At the transition-state theory on optB88-vdW//r²SCAN+rVV10 level, MoOCl4 adsorbed on a full inhibitor layer of acetic acid (bound by AcOH + OH* → C2H3O2* + H2O; 3.4 per nm²) on a-SiO₂ with a surface OH coverage of 4.1 per nm² (1.45 nm² cell, gas at 10 Pa) (remark: not checked against measurements; one patch of a glass that a learned potential made; the slab has a lower form; with estimated vibrations) shows a log10 of the equilibrium fractional coverage by the intact molecule, ignoring reactions (400 °C) of -5.3.

According to transition-state theory on r²SCAN+rVV10, MoO2Cl2 adsorbed on a full inhibitor layer of butylamine (bound by BuNH2 → C4H10N* + ½ H2; 5.6 per nm²) on bare (100) face of TiN (1.78 nm² cell, gas at 10 Pa) (remark: not checked against measurements; it binds more strongly between the inhibitors; with estimated vibrations) has a log10 of the equilibrium fractional coverage by the intact molecule, ignoring reactions (400 °C) of -8.5.

At the transition-state theory on rev-vdW-DF2//r²SCAN+rVV10 level, tricarbonyl(trimethylenemethane)ruthenium adsorbed on a full inhibitor layer of pentanenitrile (bound by BuCN → C5H8N* + ½ H2; 2.5 per nm²) on bare Ru(0001) (1.57 nm² cell, gas at 10 Pa) (remark: not checked against measurements; with estimated vibrations) shows a log10 of the equilibrium fractional coverage by the intact molecule, ignoring reactions (250 °C) of -8.6.

According to transition-state theory on ωB97M-V//r²SCAN+rVV10, aniline adsorbed on β-Si3N4(0001) with 6.0 Cl and 6.0 NH per nm² (1.50 nm² cell, gas at 10 Pa) (remark: not checked against measurements) has a log10 of the equilibrium fractional coverage by the intact molecule, ignoring reactions (250 °C) of -8.7.

According to transition-state theory on optB88-vdW//r²SCAN+rVV10, methoxo(methyl)bis(methylcyclopentadienyl)hafnium adsorbed on a full inhibitor layer of ethanol (bound by EtOH → C2H5O* + ½ H2; 6.7 per nm²), less one molecule per cell, on bare tungsten(110) (1.48 nm² cell, gas at 10 Pa) (remark: not checked against measurements; the reference layer relaxed to a lower form; with estimated vibrations) has a log10 of the equilibrium fractional coverage by the intact molecule, ignoring reactions (250 °C) of -7.6.

According to transition-state theory on HSE06-D3(BJ)//r²SCAN+rVV10, bis(cyclopentadienyl)dihydridomolybdenum adsorbed on a full inhibitor layer of acetic acid (bound by AcOH + OH* → C2H3O2* + H2O; 5.4 per nm²), less one molecule per cell, on a-Al₂O₃ with a surface OH coverage of 7.2 per nm² (1.11 nm² cell, gas at 10 Pa) (remark: not checked against measurements; one patch of a glass that a learned potential made; the reference layer relaxed to a lower form; the slab has a lower form; with estimated vibrations) has a log10 of the equilibrium fractional coverage by the intact molecule, ignoring reactions (250 °C) of -5.7.

At the transition-state theory on rev-vdW-DF2//r²SCAN+rVV10 level, isopropoxodimethylaluminium adsorbed on a full inhibitor layer of acetylacetone (enol) (bound by Hacac → C5H7O2* + ½ H2; 2.7 per nm²), less one molecule per cell, on bare copper(111) (1.48 nm² cell, gas at 10 Pa) (remark: not checked against measurements; with estimated vibrations) shows a log10 of the equilibrium fractional coverage by the intact molecule, ignoring reactions (250 °C) of -0.3.

According to transition-state theory on r²SCAN+rVV10, tricarbonyl(cycloheptatriene)molybdenum adsorbed on a full inhibitor layer of butylphosphonic acid (bound by BuPO3H2 → PC4H10O3* + ½ H2; 5.9 per nm²) on bare molybdenum(110) (1.54 nm² cell, gas at 10 Pa) (remark: not checked against measurements; with estimated vibrations) has a log10 of the equilibrium fractional coverage by the intact molecule, ignoring reactions (250 °C) of -10.1.